Calculated properties

Ti2FeIr in P4/mmm, neutral Ti vacancy, 32-atom cell, from the pure elements by MS0 (remark: doubtful: it includes the strain energy of another functional's geometry) => defect formation energy 2.88 eV
ScPt6Zn in P4/mmm, Cd substituting for Zn, 1 in 4 by v2-sregTM => average DOS within approximately ±0.4 eV of the Fermi level 0.704 states/eV per atom
CaZn3Al in I4mm, (100) facet, film thickness 8.3 Å by r²SCAN+D3(BJ) => E_surf 1.23 J/m²
germylrubidium (RbGeH3) in P21/m by DFT-r2SCAN => hole eff. mass (directional harmonic avg.) 1.106 mₑ, modulus of rigidity (Hill average) 7.06 GPa, aggregate Young's modulus Y (VRH) 17.67 GPa, ν (Hill average) 0.251, isotropic aggregate V_P 2.740 km/s, shear sound speed (polycrystalline) 1.579 km/s
Sn3PtS3Se5 in P3m1, Zr_Pt, sublattice concentration 1/4 by DFT-PBEsol => calculated maximum bandgap in the neighbourhood of the Fermi energy 0.474 eV, calculated gap between the highest occupied and lowest unoccupied levels 0.474 eV
NiAu2CuSn2 in Immm, (001) surface, 12.7 Å film by SevenNet-l3i5 (machine-learned potential) => E_surf 0.44 J/m²
MnIr2Al3 in P4/mmm, (101) facet, film thickness 11.2 Å by mBEEF => net magnetization 0.53 Bohr magnetons per atom
Y3NpSb4 in Pm-3m by DFT-r2SCAN => formation energy per atom -1.27 eV/atom
Hf4Pt3Au in Pm, Ni substituting for Au, 1 in 4 by DFT-r2SCAN => average DOS within approximately ±0.4 eV of the Fermi level 0.604 states/eV per atom
Au9Sn in C2/m by DFT-r2SCAN => average DOS within approximately ±0.2 eV of the Fermi level 0.288 states/eV per atom
In3Al5P6Sb2 in Cm, neutral P vacancy (site 1 of 6), 48-atom cell by DFT-r2SCAN => mean radial displacement of the defect's first coordination shell (positive outward) -0.089 Å, maximum change in position of a host atom 0.671 Å
Mg15Rh3CuHg2 in C2/m by PET-OMAD-S (machine-learned potential) => mean atomic volume 19.5 Å³ per atom